crystal & space group & case & lab value & method & remark & result \\
\hline
LAO & I4/mcm, No. 140 & (100) surface plane, film thickness 5.4 Å & bulk LaAlO3 (perovskite): band gap = 5.6 eV (d-state bandgap) & DFT (PBE) & - & computed electronic band gap 3.56 eV \\
β-silicon nitride & - & neutral silicon vacancy, in the nitrogen-rich limit, using a cell of 28 atoms & - & DFT (PBE) & - & E_form 8.71 eV \\
rock-salt titanium nitride & - & sulfur replacing nitrogen, 1 out of 16 & - & r2SCAN meta-GGA & - & electronic density of states near the Fermi level (within about 0.4 eV) 0.416 states/eV per atom \\
cesium hexafluorobismuthate & - & slab cut parallel to the (11-20) plane, about 8 Å thick, with hydrogen in place of the outermost fluorine & - & WC & - & valence band maximum below the vacuum level 8.01 eV \\
GaAl2P2As & P3m1 & Pb substituting for Al (next to 3 As and 1 P), 1 in 8 & - & r2SCAN+D3(BJ) & doubtful: it includes the strain energy of another functional's geometry & substitutional energy 2.70 eV \\
CdHgSSe & R3m, No. 160 & (11-20) surface plane, film thickness 6.5 Å & - & DFT (PBE) & - & valence band maximum below the vacuum level 5.61 eV \\
calcium iridate & Cmcm, No. 63 & neutral interstitial boron, supercell of 30 atoms & - & DFT-LDA & - & electronic density of states near the Fermi level (within about 0.4 eV) 0.409 states/eV per atom; maximum local spin moment 0.000 Bohr magnetons \\
MgZnCd4Te6 & Cm & - & - & DFT (PBEsol) & - & V/N 32.9 Å3/atom \\
ordered Mg0.4Zn0.6S & Cm, No. 8 & neutral sulfur vacancy (site 5 of 5), supercell of 30 atoms & - & HSE06@PBE & - & computed width of the largest electronic gap close to E_F 2.524 eV; computed energy gap between occupied and unoccupied states 2.524 eV \\
Ni3Sn4 & C2/m, No. 12 & (001) surface plane, film thickness 10.0 Å & - & r2SCAN meta-GGA & - & surface energy per unit area 0.98 J m⁻² \\
Ge3Si11 & Cm, No. 8 & boron replacing silicon (site 2 of 11), 1 out of 22 & - & GFN1-xTB (tight binding) & - & computed width of the largest electronic gap close to E_F 0.320 eV; computed energy gap between occupied and unoccupied states 0.000 eV \\
In2AlGaO6 & Cm, No. 8 & - & - & DFT (PBEsol) & - & heat of formation -2.08 eV/atom \\